Calculated properties

Q: What does r2SCAN+rVV10 give for InGaAl2N4 (Pmn21)?
A: The calculated band gap is 2.6 eV.

Q: What does r2SCAN+rVV10 give for the Ga(010)/ML ZrSe₂ junction?
A: The unrelaxed work of separation is 0.786 J/m², the spacing is 2.49 Å, the work function of the contact is 4.78 eV and the change of vacuum level on adding the sheet is 0.250 eV.

Task: estimate the r2SCAN+rVV10 result for a film of CdCl₂(0001) on RbPrSe₂(0001).
Answer: work of separation 0.160 J/m², shortest distance across 3.24 Å and interface dipole 1.75 eV

Q: What does r2SCAN+rVV10 with HSE06 band edges give for Fm-3m AgCl(100) on Cmcm Sr2Ta2O7(010)?
A: The valence offset (film less substrate) is 1.25 eV and the conduction offset (film less substrate) is -0.746 eV.

Task: estimate the r2SCAN+rVV10 result for a film of TiB(101) on Li₃Sb(111) (remark: this method failed a lab check: work of separation).
Answer: work of separation 2.07 J/m²

Task: estimate the r2SCAN+rVV10 with HSE06 band edges result for CaS(100) contacted by Au(110), lattice match 2 (remark: this method failed a lab check: a barrier's change between two metals on one substrate).
Answer: electron barrier 1.30 eV and hole barrier 2.09 eV

Task: estimate the r²SCAN result for Ni2BeZn (P4/mmm).
Answer: volume 10 Å³ per atom

Q: What does r2SCAN+rVV10 with HSE06 band edges give for MgSb₂O₆(001) contacted by β-W(100) (remark: this method failed a lab check: a barrier's change between two metals on one substrate)?
A: The electron barrier is 0.203 eV and the hole barrier is 3.07 eV.

Q: What does r2SCAN+rVV10 with HSE06 band edges give for CaF₂(110)/hexagonal CuAlO₂(101̄0)?
A: The valence offset (film less substrate) is -5.38 eV and the conduction offset (film less substrate) is 0.604 eV.

Q: What does r2SCAN+rVV10 with HSE06 band edges give for the Ti(112̄0)/ML MoSe₂ junction (remark: the sheet didn't stay whole; this method failed a lab check: a barrier's change between two contacts, against spectra)?
A: The electron barrier is 0.999 eV and the hole barrier is 0.806 eV.

Task: estimate the r2SCAN+rVV10 result for I4/m Ba2CaWO6(001) on Fd-3m Si(100), fit 2.
Answer: shortest distance across 1.69 Å and interface dipole -3.61 eV

Task: estimate the r2SCAN+rVV10 result for Pm-3m KNiF3(100) on Pm-3m SrTiO3(100).
Answer: work of separation 2.33 J/m², shortest distance across 1.95 Å and interface dipole 1.29 eV

Q: What does r2SCAN+rVV10 give for a film of TiTc(111) on cubic ZnS(111)A, lattice match 2 (remark: this method failed a lab check: work of separation)?
A: The work of separation is 2.42 J/m².

Task: estimate the r2SCAN+rVV10 with HSE06 band edges result for Pca21 HfO2(100) on Pmc21 ScAlN2(010) [wurtzite (10-10)].
Answer: valence offset (film less substrate) -2.39 eV and conduction offset (film less substrate) -0.557 eV

Task: estimate the r2SCAN+rVV10 result for a vertical PtTeS/Mo₀.₂₅W₀.₇₅Se₂ heterostructure of monolayers (remark: unreliable, as it has next to no gap).
Answer: binding energy 16.5 meV/Å², spacing 3.35 Å and interface dipole 0.248 eV

Q: What does r²SCAN give for the (310) surface of Lu2Hf2Ti2Ga3N3 (Cmc21)?
A: The surface energy is 1.6 J/m².

Task: estimate the r2SCAN+rVV10 result for a film of FeAl₃Si₂(001) on SrHfO₃(010) (remark: this method failed a lab check: work of separation).
Answer: work of separation 2.22 J/m²

Q: What does a learned potential, on a structure that it relaxed and DFT didn't give for CoLaSi (P4/nmm, #129) (partner: Cu(111))?
A: The work of adhesion to Cu(111) by a learned potential, on a structure that it relaxed and DFT didn't is 1.87 J/m², the wetting ratio with Cu(111) by a learned potential, on a structure that it relaxed and DFT didn't is 0.52 and the energy of the interface with Cu(111) by a learned potential, on a structure that it relaxed and DFT didn't is 0.50 J/m².

Q: What does r2SCAN+rVV10 give for a film of rhombohedral Al₂O₃(011̄2) on TeO₃(011̄2)?
A: The work of separation is 2.03 J/m², the shortest distance across is 1.70 Å and the interface dipole is -3.08 eV.

Q: What does r2SCAN+rVV10 with HSE06 band edges give for Cs₂PbCl₆(100) contacted by MoSi₂(001) (remark: this method failed a lab check: a barrier's change between two metals on one substrate)?
A: The electron barrier is 0.460 eV and the hole barrier is 1.96 eV.

Task: estimate the r2SCAN+rVV10 result for a film of Mg(0001) on Pt₂B(101̄0).
Answer: work of separation 3.14 J/m², shortest distance across 2.52 Å and contact potential -1.42 eV

Task: estimate the r²SCAN result for Ni₂Ti₄O (R3m, #160).
Answer: calculated band gap 0.0 eV

Task: estimate the r2SCAN+rVV10 with HSE06 band edges result for In(101)/Hf-terminated SrHfO₃(101).
Answer: electron barrier 2.19 eV

Q: What does r²SCAN give for ordered inverse spinel SnMg₂O₄ (P4₁22, #91)?
A: The magnetic moment is 0.0 μB per atom.